Computed values

Within r2SCAN+rVV10, CaGeN2(110) covered by Sr3SnO(110) (remark: this method failed a lab check: work of separation) is found to have a work of separation (WoS) of 0.84 J m⁻². Ta2Si(101) covered by NiB(111) was studied in r2SCAN+rVV10, where its work of separation (WoS) equals 4.42 J m⁻², its shortest distance across the interface equals 2.24 Å and its V_CPD equals 1.33 eV. Si3Ge(112) [diamond structure (110)] covered by ScPtSb(110) was studied in r2SCAN+rVV10, where its work of separation (WoS) equals 2.00 J m⁻², its shortest distance across the interface equals 2.36 Å and its interfacial dipole equals -0.76 eV. Within r2SCAN+rVV10, Ag(110) covered by AlF3(11-20) (remark: carriers leaked into the film; an idealized interface; this method failed its lab check) is found to have an inverse interface capacitance (electronic response only) of 1.0 m²/F and a clamped-ion EOT penalty of 0.4 Å. Cr3Sn deposited on a-HfO2 was studied in r²SCAN (remark: a learned potential made the glass), where its Φ_m,vac (separated metal slab) equals 4.388 eV and its unrelaxed work of separation equals 0.633 J m⁻². Within r2SCAN+rVV10 with HSE06 band edges, monolayer PbI2 on TaS2 (remark: this method failed a lab check: a barrier's change between two contacts, against spectra) is found to have a hole Schottky barrier of 0.807 eV. the In2AsP(001)–Y3Si5 interface was studied in r2SCAN with HSE06 band edges (remark: this method failed a lab check: a barrier's change between two contacts on one III–V crystal; this method failed a lab check: a barrier's change between two nitrides or other such compounds on Si or Ge), where its electron Schottky barrier equals -0.20 eV and its hole Schottky barrier equals 0.96 eV. NbAs(103) covered by Cu6Sn5(001) was studied in r2SCAN+rVV10, where its work of separation (WoS) equals 1.68 J m⁻², its shortest distance across the interface equals 2.36 Å and its V_CPD equals -0.47 eV.